Calculated properties

Calculations on Pb4HgS5 in I4 with WC (remark: doubtful: it includes the strain energy of another functional's geometry) yield a formation enthalpy of -0.4 eV atom⁻¹.

With GGA-PBEsol, we obtain for orthorhombic MnFe$_{5}$Ni$_{6}$ in Cmmm, orthorhombic a density of states N(E) averaged over approximately E$_{F}$ ± 0.4 eV of 1.001 states/eV per atom, a spin polarization near the Fermi level of -0.15 %, a Voigt–Reuss–Hill shear modulus of 99.42 GPa, a VRH-averaged elastic modulus E of 254.4 GPa, a largest local magnetic moment (spin contribution) of 2.745 μB and a VRH Poisson's ratio of 0.280.